Calculated properties

Q: What does r²SCAN give for Mg3Nb15Sn2 [P-4m2]?
A: The net magnetic moment μ is 0.00 μ_B/atom.

Q: What does r²SCAN give for KScO2 [I-42d]?
A: The net magnetic moment μ is 0.00 μ_B/atom.

Q: What does r2SCAN+U give for Mg2MnAl2V3O2(PO4)4(OH)F [P1] (remark: the magnetic order is undecided)?
A: The net magnetic moment μ is 0.12 μ_B/atom.

Task: estimate the r2SCAN+rVV10 result for strontium digermanide [P63/mmc].
Answer: net magnetic moment μ 0.00 μ_B/atom